r2SCAN gives TiIr2NbO8 (Cmmm, orthorhombic) an a-axis length of 6.504 Å, a cell parameter along the b axis of 6.523 Å and a c-axis lattice parameter of 6.233 Å. PBEsol gives BC8 Sn an a-axis length of 7.947 Å, a ρ_calc of 6.285 g/cm³, an average nearest-neighbor distance ⟨dNN⟩ of 2.849 Å and a shortest distance between non-H atoms of 2.849 Å. Measurements on Sn (white (β), I41/amd) find a density of 7.28 g/cm³ (298 K). rVV10 gives WZr3S2Se6 (P3m1, trigonal) an a-axis length of 3.597 Å and a c-axis lattice parameter of 25.71 Å. PBE predicts that TaNbCN (R3m, rhombohedral) has an a-axis length of 3.152 Å and a c-axis lattice parameter of 15.52 Å. PBEsol gives AlGaP2 (P4/mmm, tetragonal) an a-axis length of 3.584 Å and a c-axis lattice parameter of 5.061 Å. PBEsol predicts that Ba substituting for Cs in CsMn2P2 (I4/mmm) (1 in 5) has an a-axis length of 3.736 Å, a c-axis lattice parameter of 14.04 Å, a mean dopant-site bond length (CN = 20) of 3.733 Å and a relative change in volume per atom of -3.761 %. PBEsol gives the S_Cl defect in LiCl (R-3m, rhombohedral) (+1% equibiaxial strain parallel to (111), S doping level 12.5%) an a-axis length of 3.614 Å and a mean dopant-site bond length (CN = 6) of 2.546 Å. PBEsol predicts that the In_Pb defect (site 1 of 2) in Pb4SnSe5 (I4/mmm, tetragonal) (12.5% In substitution) has an a-axis length of 4.270 Å, a c-axis lattice parameter of 30.32 Å, a mean dopant-site bond length (CN = 6) of 2.991 Å and a relative change in volume per atom of -1.207 %.